Calculated properties

According to TASK, monoclinic Bi2GaSbTe6 in Pm, monoclinic (remark: doubtful: the gap is so narrow that the bands may be crossed or inverted) has a calculated direct gap E_g,dir of 0.801 eV.